Simulation summary

[DFT (PBEsol)] layered hexagonal (held flat) GaN with In on 8.33% of the cation sites, clamped to the wurtzite phase's (0001) plane at +2% biaxial strain, one quasi-random Ga44In4N48 cell (remark: not checked against measurements): lattice constant a = 3.276 Å, lattice constant c = 4.924 Å
[r²SCAN+rVV10] fluorosilicate glass (SiOF) with 7% F (modelled as Si36F8O68), reaction Si-F + H2S → Si-SH + HF of one molecule with one Si-F bond, at one 1.58 Å bond picked as typical, with the attacked Si bonded to F at 1.58, O at 1.60, O at 1.62 and O at 1.62 Å, and the leaving F to 1 Si (remark: the glass is a bond-switching model): zero-point correction to the energy of the molecule beside the bond before it reacts (relative to the free gas and the empty glass) = 0.05 eV, zero-point correction to the transition-state energy (relative to the free gas and the empty glass) = 0.00 eV, zero-point correction to the reaction energy (from the free gas and the empty glass, with the by-product removed to the gas) = 0.04 eV
[r²SCAN+rVV10] otherwise clean (001) surface of InAs in the β2(2×4) structure, reaction H2(g) + CH3* → H* + CH4(g) (exchange with a surface group; the molecule's H atom bonds to the surface group's C atom, and the rest of the molecule stays on the surface) at a surface In atom at the trench's edge, H on an adjacent As, 2.96 nm² surface cell: H-C distance at the transition state (a bond that the reaction forms) = 1.45 Å, H-H distance at the transition state (a bond that the reaction breaks) = 1.01 Å, In-C distance at the transition state (a bond that the reaction breaks) = 2.41 Å, lower bound on the transition state's imaginary frequency = 1194 cm-1
[DFT (r2SCAN)] cubic GaSb (gallium(III) antimonide) (F-43m, cubic), tensile loading in the [110] direction, uniaxial stress state: distance between the Ga-Sb neighbours that the load stretches most (at 22.5% tensile strain) = 2.899 Å, distance between the Ga-Sb neighbours that the load stretches most (at 25% tensile strain) = 2.922 Å, distance between the Ga-Sb neighbours that the load stretches most (at 27.5% tensile strain) = 2.941 Å
[r²SCAN+rVV10//rev-vdW-DF2] BHOC(CH3)(CHC(CH3)(O))* → BH* + acac* on Pt(111), acac: acetylacetonate (remark: not checked against measurements): reaction energy (each species adsorbed separately) = 0.43 eV
[hybrid DFT (HSE06)] ordered Hf0.5Zr0.5O2 (Pc, monoclinic), N-Sr pair (NO–SrHf), polar orthorhombic phase, Hf and Zr in alternate (001) planes, charge +2, spin 1/2, on the O site with 2 Hf and 1 Zr at a mean 2.11 Å, about C1 symmetry, nucleus: O with 1 N at 1.32 Å, 1 Hf at 2.17 Å, 1 Zr at 2.44 Å and 1 Sr at 2.49 Å, 1.32 Å from the atom with the most spin: isotropic ¹⁷O hyperfine coupling a = -17.4 MHz, axial ¹⁷O hyperfine coupling b (A∥ = a + 2b) = -32.6 MHz, quadrupole coupling eQVzz/h of ¹⁷O = -12.0 MHz, field-gradient asymmetry η = 0.43, net spin on the atom (in its Voronoi cell) = 0.177 electrons, net s spin on the atom (in its PAW sphere) = 0.003 electrons
[r²SCAN molecular dynamics] Si(111):H (one H per top Si atom) after exchange of 7.8 H per nm² for F, one impact of a neutral 50 eV Ar atom, normal incidence, aimed 0.1 Å from the highest Si atom, on a line passing 0.10 Å from an F 1.6 Å above the top and 0.10 Å from an Si at the top, slab at 0 K, depths below the host's highest atom, negative above it (remark: one trajectory, not a mean): gain in potential energy (at 44.5 fs) = 9.36 eV, gain in potential energy (at 69.6 fs) = 25.27 eV, gain in potential energy (at 99.3 fs) = 20.24 eV, gain in potential energy (at 136.9 fs) = 20.31 eV, gain in potential energy (at 206.4 fs) = 17.66 eV, gain in potential energy (at 241 fs) = 15.72 eV
[ωB97X-D3(BJ)] TS of the ligand exchange TaI5(g) + SiH(CH3)3(g) → TaHI4(g) + SiI(CH3)3(g), singlet pathway: Ta-I distance (breaking bond) = 2.85 Å, Ta-I Mayer bond order (breaking bond) = 0.68, Si-H distance (breaking bond) = 1.90 Å, Si-H Mayer bond order (breaking bond) = 0.22, Ta-H distance (forming bond) = 1.78 Å, Ta-H Mayer bond order (forming bond) = 0.64
[HSE06 on r²SCAN+rVV10 geometries] layered hexagonal GaN co-doped with 16.7 cat% Ca and 8.33 cat% Nb, held flat, cell and ions relaxed to zero stress, single Ga36Ca8Nb4N48 SQS cell (remark: this method missed its lab check): computed band gap (counting any defect levels) = 1.99 eV
[transition-state theory with Eckart tunneling on CCSD(T)//ωB97X-D3(BJ)] vapor-phase conversion of WOF4 and GeH3 into WOF3 and GeH3F by an abstraction mechanism (remark: not checked against measurements; strong spin-orbit coupling is left out; its basis overbinds saddles with such heavy atoms, so the barrier is probably too low): log10 of the rate constant in cm³ molecule⁻¹ s⁻¹ (100 °C, high-pressure limit) = -18.2, log10 of the rate constant in cm³ molecule⁻¹ s⁻¹ (200 °C, high-pressure limit) = -17.1, log10 of the rate constant in cm³ molecule⁻¹ s⁻¹ (300 °C, high-pressure limit) = -16.3, log10 of the rate constant in cm³ molecule⁻¹ s⁻¹ (400 °C, high-pressure limit) = -15.7
[DFT (r2SCAN)] amorphous oxide with a metal composition of In:Ga:Zn = 3:1:1, Ga atom (with a share of the trapped electrons; neighbours O at 1.84, 1.87 and 1.88 Å; nearest metal In at 2.60 Å; 2.95 Å from the defect) at an O vacancy holding one H (charge -1; as H on metal; the missing O was bonded to 3 In and 1 Zn; nearest metals In at 2.0 Å, Zn at 2.2 Å, In at 2.3 Å, In at 2.3 Å and Ga at 3.0 Å) (remark: such values missed their lab check; a learned potential made the glass; it may ionize in a larger cell; metals trap two of the electrons, and in HSE06 such forms are almost never as stable as charge +1; includes a lasting rearrangement of the glass): quadrupole coupling C_Q of ⁷¹Ga = -14.4 MHz, field-gradient asymmetry η = 0.16
[optB86b-vdW on r²SCAN geometries] trigonal Al3Ni2 (P-3m1, trigonal), Ir impurity, chemical-potential range limited by precipitation of the pure elements or by vacancies forming spontaneously, without other compounds as competing phases (remark: the same calculation in r2SCAN missed its lab check; this route is in doubt): equilibrium activation energy of diffusion by Al vacancies, from its most stable site (Ni-rich) = 3.53 eV, equilibrium activation energy of diffusion by Al vacancies, from its most stable site (Al-rich) = 7.13 eV
[transition-state theory on HSE06-D3(BJ)//r²SCAN+rVV10] pristine GaN(10-10) surface with −1.5% strain applied in the surface plane, reaction NH3(g) → NH2* + H* (dissociative adsorption; NH2 goes to the Ga atom and H to the N atom) at two bonded surface atoms (bare Ga and bare N), surface cell area 1.28 nm² (remark: r2SCAN+rVV10 missed its lab check on barriers): log10 of the rate constant of crossing the barrier in s⁻¹ (from the adsorbed state, 700 °C) = 9.2, log10 of the rate constant of crossing the barrier in s⁻¹ (from the adsorbed state, 900 °C) = 10.0, log10 of the rate constant of crossing the barrier in s⁻¹ (from the adsorbed state, 1100 °C) = 10.5
[HSE06 on r²SCAN geometries] amorphous In-Ga-Zn oxide (In:Ga:Zn = 1:1:2), O atom (bonded to 2 In and 2 Zn; to 2 In and 1 Zn without the defect; 2.41 Å from the defect) at interstitial H (charge -1; as H on metal; nearest metals Ga at 1.7 Å, Zn at 2.2 Å, In at 2.2 Å, Zn at 2.8 Å and In at 3.1 Å) (remark: such values missed their lab check; a learned potential made the glass; usually not the lowest form at this charge): quadrupole coupling C_Q of ¹⁷O = 3.79 MHz
[ωB97M-V/C-PCM//B3LYP-D4] the aqueous reaction HF + [SiF3(OAl(OH)3)]⁻ → SiF4 + [Al(OH)4]⁻, undissociated molecules at 1 mol/L in pure water, no explicit solvent (remark: checked against only a few measurements; continuum solvation is poor at so high a charge): Gibbs energy of reaction at 25 °C = 38.6 kJ/mol
[RPBE//r²SCAN+rVV10] F-covered Au(111) at a coverage of 10.3 F atoms/nm², starting from the clean surface, surface unit cell of 0.87 nm² (remark: a rebuilt layer, which a real surface needn't reach; r2SCAN+rVV10 missed its lab check on level shifts): work function = 6.45 eV, change in work function from the unmodified surface = 1.46 eV